| Crystal | System | Functional | Remark | Result |
|---|---|---|---|---|
| amorphous In-Zn oxide (In:Zn = 5:1) | O atom (bonded to 3 In at 2.05 to 2.18 Å), defect-free, quenched sample 6 | HSE06 on r2SCAN geometries | such values missed their lab check; a learned potential made the glass | quadrupole coupling C_Q of ¹⁷O 1.97 MHz |
| a-InGaZnO (In:Ga:Zn = 2:1:2) | O atom (bonded to 3 In and 1 Zn at 2.06 to 2.23 Å), no defects, quench #6 | DFT (r2SCAN) | such values missed their lab check; a learned potential made the glass | quadrupole coupling C_Q of ¹⁷O -3.46 MHz; field-gradient asymmetry η 0.73 |
| a-InGaZnO (In:Ga:Zn = 2:3:1) | O atom (bonded to 2 In and 1 Ga at 1.82 to 2.13 Å), no defects, quench #4 | HSE06 on r2SCAN geometries | such values missed their lab check; a learned potential made the glass | quadrupole coupling C_Q of ¹⁷O 5.39 MHz |
| amorphous InGaO_x (In/Ga = 2/1) | O atom (bonded to 3 In and 1 Ga; 2.49 Å from the defect) at an O vacancy with one H 4.3 Å away (charge -1; as H on metal; the missing O was bonded to 2 In and 1 Ga; the metals nearest to the vacant site are In at 1.8 Å, In at 2.0 Å, In at 2.2 Å, In at 2.3 Å and In at 3.8 Å) | DFT (r2SCAN) | such values missed their lab check; a learned potential made the glass; it may ionize in a larger cell; metals trap two of the electrons, and in HSE06 such forms are almost never as stable as charge +1; the sign means little, as η is near 1 | quadrupole coupling C_Q of ¹⁷O 0.97 MHz; field-gradient asymmetry η 0.92 |
| amorphous Ga2O3 (a-Ga2O3) | O atom (bonded to 3 Ga; 2.09 Å from the defect) at an O vacancy holding one H (charge -1; as H on metal; the missing O was bonded to 3 Ga; nearest metals Ga at 1.4 Å, Ga at 1.7 Å, Ga at 2.1 Å, Ga at 3.1 Å and Ga at 3.5 Å) | LAK on r2SCAN geometries | such values missed their lab check; a learned potential made the glass; metals trap two of the electrons | quadrupole coupling C_Q of ¹⁷O 4.23 MHz |
| amorphous Ga-Zn oxide (Ga:Zn = 1:1) | O atom (bonded to 2 Ga and 1 Zn; 3.23 Å from the defect) at an O vacancy holding one H (charge +1; as H on metal; the missing O was bonded to 3 Ga; nearest metals Ga at 1.9 Å, Ga at 2.4 Å, Ga at 2.8 Å, Zn at 2.9 Å and Zn at 3.4 Å) | HSE06 on r2SCAN geometries | such values missed their lab check; a learned potential made the glass | quadrupole coupling C_Q of ¹⁷O -3.37 MHz |
| amorphous InGaO_x (In/Ga = 1/5) | O atom (bonded to 1 In and 3 Ga; to 1 In and 2 Ga without the defect; 2.87 Å from the defect) at interstitial H (charge -1; as H on metal; nearest metals Ga at 1.5 Å, Ga at 2.6 Å, Ga at 2.7 Å, In at 2.8 Å and Ga at 3.1 Å) | DFT (r2SCAN) | such values missed their lab check; a learned potential made the glass; usually not the lowest form at this charge; includes a lasting rearrangement of the glass | quadrupole coupling C_Q of ¹⁷O -2.23 MHz; field-gradient asymmetry η 0.19 |
| amorphous GaZnO_x (Ga/Zn = 1/2) | O atom (bonded to 1 Ga and 2 Zn; 2.62 Å from the defect) at an O vacancy with one H 3.8 Å away (charge -1; as H on metal; the missing O was bonded to 2 Ga and 1 Zn; the metals nearest to the vacant site are Zn at 1.7 Å, Ga at 1.8 Å, Zn at 2.1 Å, Zn at 2.4 Å and Zn at 2.8 Å) | LAK on r2SCAN geometries | such values missed their lab check; a learned potential made the glass; metals trap two of the electrons, and in HSE06 such forms are almost never as stable as charge +1 | quadrupole coupling C_Q of ¹⁷O 3.73 MHz |
| amorphous In-Ga-Zn oxide (In:Ga:Zn = 1:1:2) | O atom (bonded to 1 In, 1 Ga and 1 Zn; 2.86 Å from the defect) at an O vacancy holding one H (charge -1; as H on metal; the missing O was bonded to 1 In, 1 Ga and 2 Zn; nearest metals In at 2.0 Å, Zn at 2.0 Å, Zn at 2.1 Å, Ga at 2.2 Å and Zn at 3.4 Å) | LAK on r2SCAN geometries | such values missed their lab check; a learned potential made the glass; metals trap two of the electrons, and in HSE06 such forms are almost never as stable as charge +1 | quadrupole coupling C_Q of ¹⁷O 4.84 MHz |
| a-InGaZnO (In:Ga:Zn = 3:1:2) | O atom (bonded to 2 In and 2 Zn; 3.49 Å from the defect) at interstitial H (charge +1; as a hydroxyl; nearest metals Zn at 2.3 Å, Zn at 2.5 Å, Zn at 2.8 Å, Ga at 3.1 Å and Zn at 3.1 Å) | LAK on r2SCAN geometries | such values missed their lab check; a learned potential made the glass | quadrupole coupling C_Q of ¹⁷O -1.83 MHz |
| amorphous InGaO_x (In/Ga = 1/1) | O atom (bonded to 2 In and 1 Ga at 1.90 to 2.14 Å), no defects, quench #6 | DFT (r2SCAN) | such values missed their lab check; a learned potential made the glass | quadrupole coupling C_Q of ¹⁷O 5.96 MHz; field-gradient asymmetry η 0.49 |
| amorphous In-Ga-Zn oxide (In:Ga:Zn = 2:1:3) | O atom (bonded to 2 In and 2 Zn; to 2 In and 1 Zn without the defect; 2.64 Å from the defect) at an O vacancy holding two H (charge 0; as two H on metals; the missing O was bonded to 4 In; nearest metals In at 2.2 Å, In at 2.3 Å, In at 2.4 Å, In at 2.8 Å and Zn at 3.0 Å) | LAK on r2SCAN geometries | such values missed their lab check; a learned potential made the glass | quadrupole coupling C_Q of ¹⁷O -1.65 MHz |